First-principles data

r2SCAN+U run on ZnVP2O7 (space group P-1) finished: effective mass of electrons = 0.54 m_0
DFT (r2SCAN) run on ordered HfRhSb0.5As0.5 (space group Pm) finished: effective mass of electrons = 0.67 m_0
r2SCAN+rVV10 run on Ag2HgIBr3 (space group Cm) finished: effective mass of electrons = 0.32 m_0
DFT (r2SCAN) run on SrBi6O4(PO4)4 (space group P-1) finished: effective mass of electrons = 1.70 m_0